DFT results

We ran DFT-LDA on a 2D sheet of Ga3P3H2 (R3m, rhombohedral) (1 layer) (remark: doubtful: it includes the strain energy of another functional's geometry) and found that its formation enthalpy is -0.2 eV atom⁻¹. We ran PET-OMat-S (machine-learned potential) on CdHgSeTe (R3m) and found that its formation enthalpy is -0.3 eV atom⁻¹. We ran MACE-MPA-0 (machine-learned potential) on GaB5As6 (Cm, monoclinic) and found that its formation enthalpy is 0.1 eV atom⁻¹. We ran PBE+D3(BJ) on Sn2SSeTe2 (P3m1, trigonal) and found that its formation enthalpy is -0.2 eV atom⁻¹.